| Compound | Case | Functional | Remark | r(F_ads–Ti_surf) [Å] | Perpendicular height above the outermost heavy atom of the adsorbate-free substrate [Å] |
|---|---|---|---|---|---|
| clean TiN(100) surface | F atom (bonded to Ti of the surface; one of 2 alike) of reacted F2 (split into 2 × F (on Ti)), surface concentration Γ = 0.86 nm⁻² | r²SCAN+rVV10 | other products may be lower | 1.80 | 2.0 |